Computed values

Ru (ruthenium) (P63/mmc), F-N complex (off-center substitutional F at the Ru site, interstitial N), 96-site cell, pair separation 2.47 Å, no common host neighbours, F with 3 and N with 5 Ru neighbours / DFT-r2SCAN (remark: not checked against measurements; may include binding to the vacancy beside F; the interaction reaches far, so further shells and periodic images may matter) / Eb (positive if bound): 1.183 eV